DFT results

At the DFT (LDA) level, the (112̄0) face of NbMoN₂ (space group P6₃/mmc) (film 5.8 angstroms in thickness) shows a density of states within about 0.2 eV of the Fermi energy of 0.465 states/eV per atom.

At the HSEsol level, a neutral S antisite on the W site (S_W) in a sheet of WMoS₄ (cell size N_atoms = 24) shows an ionisation energy of 5.88 eV.

At the DFT-PBEsol level, ZrTiGe2Te2 (space group P4mm) shows an a-axis length of 3.789 Å and a unit-cell parameter c of 8.332 Å.

According to DFT-r2SCAN, the (010) surface of GaTaO4 (space group Pnc2) (11.6 Å film) has a CBM depth below vacuum of 4.44 eV.

At the DFT-r2SCAN level, Ta substituting for Sb in Cu3SbS4 (space group Pmn21) (1 in 4) shows a density of states within about 0.4 eV of the Fermi energy of 0.175 states/eV per atom.

At the DFT-PBEsol level, the (101) face of ScNiAlN (space group P4/nmm) (film 9.4 angstroms in thickness) shows a vacuum work function of 3.68 eV.

At the DFT-PBEsol level, an Au-for-Pd substitution (Au_Pd) (site 2 of 4) in Pd₉Cu₂Bi (space group P4/mmm) (1-in-18 replacement) shows a substitution energy of -0.11 eV.

At the r2SCAN+rVV10 level, neutral C in an interstitial position (Cᵢ) in MgNi (space group P6₃/mmc) (36-atom supercell, Ni-rich conditions) shows a formation energy E_f of 0.74 eV.

According to DFT-PBEsol, the (100) face of ZrTiZnGa (space group I4̄m2) (film 4.1 angstroms in thickness) has an E_surf of 1.77 J/m^2.

According to DFT-HSE06, CaAg₂SiS₄ (space group I222) has a calculated E_gap of 1.45 eV.

According to DFT-HSE06, a neutral Mo-on-Nb antisite (next to 6 Nb and 2 W) in TaNb3W3Mo (space group R3m) (32-atom cell, from the pure elements) (remark: doubtful: it includes the strain energy of another functional's geometry) has a formation energy E_f of -0.29 eV.

At the v2-sregTM level, a neutral Sr vacancy (V_Sr) in SrRuGe₃ (space group P6₃/mmc) (cell size N_atoms = 30) shows a density of states within about 0.4 eV of the Fermi energy of 0.455 states/eV per atom.